Calculated properties

Q: What does PBE+D3(BJ) give for a two-dimensional (2D) nanosheet of As2Se3 (arsenic selenide) in C2/m, #12 (layer count 3)?
A: The IP is 5.1 eV.